First-principles data

We ran r²SCAN+rVV10 on TiCl4 adsorbed on a full inhibitor layer of acetic acid (bound by AcOH + NH2* → C2H3O2* + NH3; 4.3 per nm²) on amorphous Si3N4 with 4.3 NH2 and 4.3 NH per nm² (1.16 nm² cell) (remark: not checked against measurements; one patch of a glass that a learned potential made; the slab has a lower form) and found that its energy of molecular adsorption, with negative values meaning bound is -1.09 eV.
When the Si vacancy at the Si core of the Frank partial of vacancy type in CSi (space group P6$_3$mc) (4H polytype, Burgers vector 1/4[0001], line along ⟨11-20⟩, fault plane (0001), lowest core structure found, one defect per 12.3 Å of line) is calculated with r²SCAN (remark: this method missed its lab check in Si; a neighbour fills the vacancy at the core or in the bulk), the dislocation binding energy for a Fermi level 0.57 eV above the valence band maximum, positive if attractive is 3.50 eV and the dislocation binding energy for a Fermi level 1.74 eV above the valence band maximum, positive if attractive is 3.62 eV.
When the RuHCl₃ + H → RuCl₃ + H₂ reaction with all species adsorbed on Ru(0001) is calculated with harmonic transition-state theory on optB88-vdW//rev-vdW-DF2 (remark: the same calculation in rev-vdW-DF2 missed its lab check on barriers; only an estimate, as no saddle converged; further bonds break past the saddle), the log10 of the forward rate coefficient in s⁻¹ per surface site at 200 °C, for unit coverages of the reactants is 3.5, the log10 of the forward rate coefficient in s⁻¹ per surface site at 300 °C, for unit coverages of the reactants is 5.8, the log10 of the forward rate coefficient in s⁻¹ per surface site at 400 °C, for unit coverages of the reactants is 7.4 and the log10 of the backward rate constant in site⁻¹ s⁻¹ at 300 °C and unit coverages is 11.8.
We ran transition-state theory on optB88-vdW//r²SCAN+rVV10 on the reaction [C6H6N]* + Ru(tmm)(CO)3 → [C6H6N]Ru(tmm)(CO)2* + CO (Ru(tmm)(CO)3 = tricarbonyl(trimethylenemethane)ruthenium) at a full inhibitor layer of aniline (bound by aniline + OH* → C6H6N* + H2O; 4.5 per nm²), less one molecule per cell, on amorphous Al2O3 with 7.2 OH per nm² (1.11 nm² cell, gas at 10 Pa) (remark: not checked against measurements; an unconfirmed saddle; one patch of a glass that a learned potential made; the slab has a lower form; with estimated vibrations) and found that its log10(net TOF / s⁻¹) at 150 °C, without competing reactions is -13.3, its log10(net TOF / s⁻¹) at 250 °C, without competing reactions is -11.1 and its log10(net TOF / s⁻¹) at 350 °C, without competing reactions is -9.5.
When an O atom (bonded to 2 In and 1 Ga at 1.83 to 2.15 Å) in amorphous In-Ga-Zn oxide (In:Ga:Zn = 3:1:1) (defect-free, quenched sample 4) is calculated with r²SCAN with semicore states (remark: such values missed their lab check; a learned potential made the glass), the electric quadrupole coupling constant C_Q of the O-17 nucleus is 4.83 MHz.
When interstitial H near the interface of orthorhombic Hf0.5Zr0.5O2(100) on amorphous SiO2 (2.8 Å into the amorphous SiO2 from interface 2, bonded to 1 O at charge +1, bonded to 1 Si + 1 Zr at charge -1) is calculated with HSE06 (remark: one site in one model; its depth differs with its charge), the total spin magnetization in charge state +1 is 0.00 μB, the minimum bond length at the H atom (H–O bond), charge state +1 is 0.973 Å and the net atomic charge on the H atom from IAO population analysis, charge state +1 is 0.40 e.
We ran harmonic transition-state theory on RPBE//rev-vdW-DF2 on the H-transfer step from adsorbed CCHCH$_2$CCCH$_2$CH$_2$CHO to the Ir(211) surface, CCHCH$_2$CCCH$_2$CH$_2$CHO* → CCHCH$_2$CCCH$_2$CH$_2$CO* + H* and found that its decadic logarithm of the forward rate coefficient in s⁻¹ at 200 °C is 9.2, its decadic logarithm of the forward rate coefficient in s⁻¹ at 300 °C is 9.9, its decadic logarithm of the forward rate coefficient in s⁻¹ at 400 °C is 10.4 and its log10 of the backward rate constant in site⁻¹ s⁻¹ at 300 °C and unit coverages is 1.1.
We ran HSE06 + one-dimensional multiphonon theory on Pt at the Ga position (Pt$_\text{Ga}$) in β-Ga$_2$O$_3$ (space group C2/m) (on the Ga site with 6 O neighbours at a mean 2.00 Å, net spin 0 μB at charge +1 and 1 μB at charge 0) (remark: the host also self-traps holes; such values missed their lab check badly, and real capture can be far faster) and found that its direct nonradiative multiphonon hole capture cross section at T = 300 K, initial charge state 0 is 1.1e-22 cm², its direct nonradiative multiphonon hole capture cross section at T = 150 K, initial charge state 0 is 8.2e-24 cm², its direct nonradiative multiphonon hole capture cross section at T = 450 K, initial charge state 0 is 1.8e-21 cm², its nonradiative hole capture coefficient at 300 K, direct multiphonon emission, for a centre initially in charge state 0 is 6.9e-16 cm³/s and its local Arrhenius activation energy of the cross-section for capturing a hole at charge 0, near 300 K is 0.15 eV.